Calculated properties

Task: estimate the r²SCAN+rVV10 result for ZrTiAs2 [P-6m2].
Answer: DOS within ~0.2 eV of E_F 0.393 states/eV per atom

Task: estimate the PET-MAD-S 1.6 (machine-learned potential) result for LaAg3In2 [Cmmm] (remark: without LO-TO splitting).
Answer: highest-frequency Γ mode without LO–TO splitting 206 cm^-1

Task: estimate the HISS result for Mg2CdZn2S5 [I-4m2].
Answer: theoretical electronic band gap 3.94 eV

Q: What does MACE-MPA-0 (machine-learned potential) give for Fe2AlSi [P4/mmm]?
A: The elastic stiffness c44 is 149.2 GPa, the Poisson's ratio from the Hill-averaged bulk and shear moduli is 0.260, the longitudinal acoustic velocity (polycrystalline average) is 7.901 km/s, the polycrystalline transverse sound velocity is 4.502 km/s and the elastic-constant Debye temperature T_D is 672.9 K.

Task: estimate the SevenNet-0 (machine-learned potential) result for NbRhPtPd [I-4m2].
Answer: lowest optical-branch frequency at the BZ center (negative for an imaginary mode) 69.56 cm^-1

Q: What does MS-PBEl give for AuAg3 [P-6m2]?
A: The heat of formation is -0.02 eV/atom.

Q: What does PBEsol give for K2Bi2O2SSe [P4mm]?
A: The harmonic mean of the directional hole effective masses is 1.028 m0.

Task: estimate the HSE06 result for wurtzite BeS (-1% biaxial strain in the (0001) plane).
Answer: theoretical minimum vertical band gap 6.346 eV

Q: What does r2SCAN give for YTeF [P63mc] (on the lattice of YSeF)?
A: The ⟨d_NN⟩ is 2.503 Å and the average of the 10 shortest interatomic distances from the Te site is 3.085 Å.

Q: What does HSE06 give for CaRuO4 [I41/a] (+1% biaxial strain in the (001) plane, other dimensions held)?
A: The theoretical minimum vertical band gap is 2.235 eV, the largest on-site spin moment is 0.949 μ_B, the ΔE vs. the undeformed cell is 1.585 meV atom⁻¹ and the mean in-plane stress σ_∥ (positive = tensile) is 1.898 GPa.

Q: What does MACE-MPA-0+D3(BJ) (machine-learned potential) give for Cs2KIrO6 [Fm-3m] (remark: without LO-TO splitting)?
A: The highest-frequency Γ mode without LO–TO splitting is 752 cm^-1.

Task: estimate the HSE06 result for YbNi2Si2 [I4/mmm] (+0.75% biaxial strain in the (100) plane).
Answer: DOS within ~0.2 eV of E_F 0.485 states/eV per atom, ΔE vs. the undeformed cell 0.946 meV atom⁻¹ and mean in-plane stress σ_∥ (positive = tensile) 1.486 GPa

Q: What does PET-MAD-S 1.6 (machine-learned potential) give for SnSb2As [Pmm2] (remark: doubtful: the cell and its end members may not have kept one structure)?
A: The SnSb3–SnAs3 mixing energy (Pmm2 endmembers as reference) is 6.930 meV atom⁻¹.

Task: estimate the vdW-DF3-opt2 result for NiAs-type IrSb.
Answer: average volume per atom 19.7 Å³/atom

Task: estimate the HISS result for Pd4Ge [P2/m].
Answer: theoretical electronic band gap 0.00 eV

Q: What does r2SCAN give for LaPt2Zn3 [P6/mmm]?
A: The D_calc is 11.07 g/cc, the ⟨d_NN⟩ is 2.717 Å, the unit cell dimension a is 5.461 Å, the length of lattice vector c is 4.210 Å and the average of the 18 shortest interatomic distances from the La site is 3.350 Å.

Q: What does PET-MAD-S 1.6 (machine-learned potential) give for MgLaAg2Ga2 [P-3m1]?
A: The incompressibility is 70 GPa.

Q: What does r2SCAN give for TaVCN [P63mc]?
A: The heat of formation is -0.93 eV/atom.

Q: What does r2SCAN give for MgYAuAg [F-43m]?
A: The unit cell dimension a is 6.916 Å, the D_calc is 8.395 g/cc and the ⟨d_NN⟩ is 2.995 Å.

Q: What does PET-MAD-S 1.6 (machine-learned potential) give for BaLa3 [P4/mmm]?
A: The incompressibility is 19 GPa.

Q: What does LDA (VWN)+SOC give for LaRhAl5 [P4/mmm]?
A: The DOS within ~0.2 eV of E_F is 0.265 states/eV per atom.

Task: estimate the MACE-MPA-0 (machine-learned potential) result for RuWO5 [Amm2].
Answer: incompressibility 161 GPa

Task: estimate the PBEsol result for BaGaAlTe4 [P4/nbm].
Answer: incompressibility 25 GPa

Q: What does r2SCAN give for Tl2SeI4 [I4/mmm]?
A: The theoretical electronic band gap is 1.33 eV.